Computed values

Ga3Sc (space group R-3m) was studied in DFT (r2SCAN), where its mean Bader charge (Sc) equals 1.43 e and its mean Bader charge (Ga) equals -0.48 e.

Ac4SiS3 (space group I4/mmm) was studied in r²SCAN+rVV10, where its plasma frequency equals 3.82 eV, its rms Fermi velocity equals 6.76 ×10⁵ m/s, its resistivity times mean free path equals 23.7 ×10⁻¹⁶ Ω m², its lowest plasma frequency equals 3.41 eV, its highest plasma frequency equals 4.01 eV and its resistivity times mean free path along best axis equals 21.9 ×10⁻¹⁶ Ω m².

BaH2Br4 (space group Fdd2) was studied in r²SCAN+rVV10, where its computed least direct gap equals 4.68 eV.

Within r²SCAN+rVV10, RaHI (space group P4/nmm) is found to have an energy above hull of 0.0 meV/atom, a cohesive energy of 3.22 eV/atom, a density of 6.36 g/cm³ and a formation energy with spin-orbit coupling of -1.393 eV/atom.

PtIr3Zr2Si4 (space group P-4m2) was studied in DFT (r2SCAN), where its states at the Fermi level per eV per atom of its element (Zr 4d) equals 0.56, its states at the Fermi level per eV per atom of its element (Ir 5d) equals 0.22, its states at the Fermi level per eV per atom of its element (Pt 5d) equals 0.090 and its states at the Fermi level per eV per atom of its element (Si 3p) equals 0.15.

Hf4V2C3S3 (space group C2/c) was studied in DFT (r2SCAN), where its states at the Fermi level per eV per atom of its element (Hf 5d) equals 0.37, its states at the Fermi level per eV per atom of its element (V 3d) equals 0.69, its states at the Fermi level per eV per atom of its element (C 2p) equals 0.045 and its states at the Fermi level per eV per atom of its element (S 3p) equals 0.049.

Within r²SCAN+rVV10, PuCe3Rb4Te8 (space group R-3m) is found to have a site moments (Pu) of 4.98 μB.

CeBaNa2Br8 (space group P2/m) was studied in r²SCAN+rVV10, where its volume equals 35.0 Å³/atom.